## chalcopyrite AgGaS2 (space group I-42d)
r²SCAN results
G: 20 GPa
elastic modulus: 55 GPa
expt.: shear modulus 19 GPa, Young's modulus 52 GPa

## MgSc2WTe6 (space group P1)
r2SCAN+rVV10 results
formation enthalpy: -0.92 eV per atom

## InAlSnO4 (space group C2/m)
r2SCAN+rVV10 results
volume: 14.0 Å3/atom

## monoclinic Pt2Au2ZrO5 (space group P2_1/m)
r²SCAN results
calculated density: 11.59 g/cm3
ΔE vs. competing phases: 95 meV atom⁻¹
cohesive energy (E_coh): 5.13 eV per atom
electronic density of states at the Fermi level N(E_F): 0.09 per eV per atom

## tetragonal BeCN2 (space group I-42d)
r2SCAN+rVV10 results
volume: 9.3 Å3/atom

## tetragonal CrRhSn2 (space group P4/mmm)
r²SCAN results
volume: 18.2 Å3/atom

## TaNbW2S8 (space group Pmm2)
the RPA on formation and cohesion (on r2SCAN's orbitals) results
cohesive energy E_coh from ACFDT-RPA: 5.48 eV per atom
RPA formation energy: -1.00 eV per atom

## Ti2ReO6 (space group Pbcn)
HSE results
calculated smallest direct gap: 2.19 eV

## monoclinic Mg2CrAu (space group P2_1/m)
r²SCAN results
net spin moment: 0.00 μB/atom

## triclinic Ti2Zn3Si (space group P-1)
r²SCAN results
volume: 14.7 Å3/atom

## triclinic K2Gd3YCl8 (space group P-1)
HSE results
calculated smallest direct gap: 1.24 eV

## orthorhombic ScAlP (space group Cmme)
r2SCAN+rVV10 results
net spin moment: 0.00 μB/atom